Within r²SCAN, Ni2Pt9CuZn3Al (space group P4/mmm) is found to have a shear modulus of 74 GPa and a Young's modulus of 198 GPa. Sc3Hf4Co6 (space group P4/m, #83) was studied in r²SCAN, where its shear modulus equals 66 GPa and its Young's modulus equals 168 GPa. Within r²SCAN, Ni4Cu4GaAl7 (space group P-43m) is found to have a shear modulus of 68 GPa and a Young's modulus of 178 GPa. Within r2SCAN+rVV10, AcAsS (space group P21/m) is found to have a shear modulus of 44 GPa and a Young's modulus of 111 GPa. CsKSc8Ti2B16O4 (space group P2/m, #10) was studied in r2SCAN+rVV10, where its shear modulus equals 137 GPa and its Young's modulus equals 325 GPa. Within r2SCAN+rVV10, Cs7SbTe2 (space group P21/m, #11) is found to have a shear modulus of 5 GPa and a Young's modulus of 13 GPa. Zn4Te3Se (space group P-43m) was studied in r2SCAN+rVV10, where its shear modulus equals 26 GPa and its Young's modulus equals 68 GPa. Within r²SCAN, Li2C2 (lithium carbide) (space group Immm, #71) is found to have a shear modulus of 30 GPa and a Young's modulus of 74 GPa.